Computed values

When BiTi2 [I4/mmm] is calculated with r2SCAN+SOC, the DOS near E_F (about ±0.2 eV) is 1.055 states/eV per atom. We ran TM on Sc3Au2Cu [P4/mmm] and found that its DOS near E_F (about ±0.2 eV) is 0.721 states/eV per atom. When the Zn2CuRh3(010) surface [Cmmm] (slab thickness = 12.6 Å) is calculated with PBEsol, the DOS near E_F (about ±0.2 eV) is 1.332 states/eV per atom. When AuScBa [P4/nmm] is calculated with HSE06, the DOS near E_F (about ±0.2 eV) is 1.284 states/eV per atom. When BiIn3Ba [I4mm] is calculated with PBEsol, the DOS near E_F (about ±0.2 eV) is 0.449 states/eV per atom, the single-crystal elastic constant C11 is 32.57 GPa, the single-crystal elastic constant C12 is 42.54 GPa, the single-crystal elastic constant C13 is 31.96 GPa, the single-crystal elastic constant C33 is 50.47 GPa and the single-crystal elastic constant C44 is -1.72 GPa. When the (101) surface of TiNb2Ru3 [P4/mmm] (11.6 Å film) is calculated with HISS, the DOS near E_F (about ±0.2 eV) is 0.383 states/eV per atom. When the (100) surface of MgIrZn2 [I-4m2] (3.8 Å film) is calculated with r2SCAN (remark: doubtful), the DOS near E_F (about ±0.2 eV) is 0.414 states/eV per atom. We ran vdW-DF3-opt1 on Sn4Au2Pd [C2/m] and found that its DOS near E_F (about ±0.2 eV) is 0.347 states/eV per atom. When the Cu2MoTi5(100) surface [I4/mmm] (slab thickness = 6.7 Å) is calculated with PBEsol, the DOS near E_F (about ±0.2 eV) is 1.418 states/eV per atom. When YSc2ZrSb2 [I4mm] is calculated with LDA, the DOS near E_F (about ±0.2 eV) is 1.137 states/eV per atom. We ran r2SCAN+SOC on the Hf2Mg3(11-20) surface [R-3m] (slab thickness = 11.1 Å) and found that its DOS near E_F (about ±0.2 eV) is 0.644 states/eV per atom. When Zr4InGeN2 [P-6m2] is calculated with r2SCAN+SOC, the DOS near E_F (about ±0.2 eV) is 0.421 states/eV per atom.